gaseous CoF, name: cobalt monofluoride
functional: ωB97X-D3(BJ)
remark: a ground state's spin is unsure
net atomic charge of cobalt in the Hirshfeld scheme: 0.35 e
net atomic charge of fluorine in the Hirshfeld scheme: -0.35 e
Hirshfeld spin population on the Co atom: 1.91
Hirshfeld spin population on the F atom: 0.09

isolated neutral As–La atom pair, lowest electronic state found, relative to the separate atoms
functional: scalar-relativistic LDA
remark: not checked against measurements
interaction energy at a separation of 0.3 Å: 10788.2 eV
interaction energy at a separation of 0.35 Å: 7318.6 eV
interaction energy at a separation of 0.4 Å: 5030.1 eV
interaction energy at a separation of 0.45 Å: 3536.6 eV
interaction energy at a separation of 0.5 Å: 2575.7 eV
interaction energy at a separation of 0.6 Å: 1463.4 eV

fluorinated α-Al$_2$O$_3$(0001) with 15.3×10¹⁴ F/cm², ligand transfer F* + AlCl(CH3)2 → CH3* + AlFCl(CH3), which hands CH3 to a top Al atom (originally bonded to 3 O and 3 F), 1.37 nm² cell
functional: transition-state theory on r²SCAN+rVV10
remark: this method missed its lab check on barriers; a surface atom is also pulled from its site; the products lie above the transition state
log10 r (r in s⁻¹ per free site) from the gas phase at 1 Torr, 150 °C: -16.3
log10 r (r in s⁻¹ per free site) from the gas phase at 1 Torr, 250 °C: -13.1
log10 r (r in s⁻¹ per free site) from the gas phase at 1 Torr, 350 °C: -11.0
log10 of the kinetic constant in s⁻¹ for the adsorbed molecule passing over the barrier at 150 °C: -8.1
log10 of the kinetic constant in s⁻¹ for the adsorbed molecule passing over the barrier at 250 °C: -4.2
log10 of the kinetic constant in s⁻¹ for the adsorbed molecule passing over the barrier at 350 °C: -1.6

clean bixbyite Y$_2$O$_3$(111), reaction YCl3(TMEDA)* + 3 H* (on O) → Y vacancy holding 3 H + YCl3(TMEDA)(g) (TMEDA = tetramethylethylenediamine) at a top Y atom (originally bonded to 5 O), 1.94 nm² cell
functional: HSE06-D3(BJ)//r²SCAN+rVV10
remark: not checked against measurements; a state may be metastable
energy to desorb the etch product: 4.67 eV

wurtzite ZnO (11$\bar{2}$0) slab model (space group P63mc, 10 cation layers, no substrate), with 1 × (O replaced by NH) on each face per 29 Å² cell
functional: one-shot HSE06 on r²SCAN+rVV10 orbitals and geometries
remark: this method missed its lab check; sensitive to the arrangement of H; the k-mesh can miss a band edge
E$_{vac}$ − E$_{VBM}$(bulk) averaged over both surfaces: 6.47 eV

O vacancy near the interface of m-ZrO$_2$(001) on a-SiO$_2$, 4.9 Å into the amorphous SiO2 from interface 1, at a site bonded to 2 Si
functional: HSE06
remark: one site in one model; this method missed its lab check; includes rebonding
configuration coordinate displacement ΔQ for the +2/0 transition: 13.5 amu^½ Å

non-crystalline InGaZnO$_4$, O atom (bonded to 2 Ga and 1 Zn; 2.65 Å from the defect) at interstitial H (charge -1; as H on metal; nearest metals Zn at 1.7 Å, Zn at 1.8 Å, Ga at 3.0 Å, Ga at 3.0 Å and Zn at 3.2 Å)
functional: r²SCAN
remark: such values missed their lab check; a learned potential made the glass; usually not the lowest form at this charge
electric quadrupole coupling constant C_Q of the O-17 nucleus: 4.85 MHz
η$_Q$: 0.72

gas-phase dissociation Mg(thd)⁺ → Mg⁺ + thd, thd: 2,2,6,6-tetramethyl-3,5-heptanedionato
functional: ωB97M-V//ωB97X-D3(BJ)
remark: not checked against measurements
dissociation energy (T = 0 K): 5.12 eV

Rh [Fm-3m], interstitial F at the 1/2⟨110⟩ 60° dislocation, Burgers vector 1/2⟨110⟩, line along ⟨110⟩, glide plane (111), one defect per 8.0 Å of line
functional: r²SCAN on PBEsol geometries
remark: this method missed its lab check in other metals
binding energy to the dislocation (positive = attractive): 2.22 eV

atomic S adsorbed on hydroxylated anatase TiO2(001), with 4.7 terminal OH per nm², coverage 0.78 per nm²
functional: r²SCAN+rVV10
remark: not checked against measurements; the real surface's reconstruction is left out
adsorption energy E$_{ads}$ (negative = exothermic): -1.54 eV

reaction Al(CH3)3* → Al(CH3)2* + CH3* on Al/Ni-terminated NiAl(110) precovered with 8.5 CO per nm², 0.94 nm² cell
functional: harmonic transition-state theory on r²SCAN+rVV10//rev-vdW-DF2
remark: the same calculation in rev-vdW-DF2 missed its lab check on clean surfaces' barriers; it may split as it lands; the barrier may be far too high, as the top wasn't joined to the reactant; no saddle, as the path falls straight to the products
log10 of the forward rate constant in s⁻¹ at 200 °C: 6.5
log10 of the forward rate constant in s⁻¹ at 300 °C: 7.1
log10 of the forward rate constant in s⁻¹ at 400 °C: 7.6

Si₂O≡Si• defect at the SiO$_2$/Si$_{0.75}$Ge$_{0.25}$(001) interface, Si$_{0.75}$Ge$_{0.25}$ pseudomorphic to Si, 0.7 Å into the Si0.75Ge0.25 from interface 2, total charge 0, reaction: Si-H → bare Si + H in a nearby bond
functional: r²SCAN + harmonic transition-state theory
remark: one path at one site in one model; only H's modes are counted; no tunnelling; the same calculation in HSE06 missed its lab check
KIE (k$_H$/k$_D$) of the forward reaction at 125 °C: 2.0
KIE (k$_H$/k$_D$) of the forward reaction at 400 °C: 1.7
hydrogen-to-deuterium isotope effect on the backward reaction rate at 125 °C: 1.6
hydrogen-to-deuterium isotope effect on the backward reaction rate at 400 °C: 1.5